Simulation summary

When In2O3 (α, R-3c) is measured, the formation enthalpy is -925.92 kJ/mol (298 K). At the r²SCAN level, corundum-type In₂O₃ in R3̄c, no. 167 (NM calculation) shows an E_f of -1.83 eV per atom.

According to r2SCAN+rVV10, La3BiS6 in Pmn21 has an E_f of -2.01 eV per atom.

According to r²SCAN, La₂Ti₂Ge₂O₁₁ in C2/m, no. 12 has an E_f of -2.94 eV per atom.

According to r2SCAN+rVV10, CoO(OH) in P3m1, no. 156 (NM calculation) has an E_f of -1.24 eV per atom.

At the r²SCAN level, GdRh₂H₃ in R3̄m, no. 166 shows an E_f of -0.44 eV per atom.

At the PBE level, DyPdGe₂ in Immm, no. 71 shows an E_f of -0.76 eV per atom.

At the r2SCANh level, Mg₂ZnBeSe₄ in I4̄, no. 82 shows an E_f of -1.19 eV per atom.

According to PBE, BaMgAu in Pnma, no. 62 has an E_f of -0.56 eV per atom.

At the r2SCANh level, cubic perovskite SrGeO₃ shows an E_f of -2.45 eV per atom.

At the PBE level, YScAl2O6 in Pmc21 shows an E_f of -3.25 eV per atom.

According to r2SCAN+rVV10, Hg₃Te₂Se in P3₁, no. 144 has an E_f of -0.18 eV per atom.

At the r²SCAN level, RbLi₃TiO₄ in P1̄, no. 2 shows an E_f of -2.49 eV per atom.

At the PBE level, LuNi₄Sn in F4̄3m, no. 216 shows an E_f of -0.39 eV per atom.

At the r²SCAN level, SrCaF4 in R-3m shows an E_f of -4.23 eV per atom.

At the rev-vdW-DF2 level, rorisite (CaClF) in P4/nmm shows an E_f of -3.39 eV per atom.

At the r2SCAN+U level, MnCrO₃ in Cc, no. 9 shows an E_f of -2.16 eV per atom.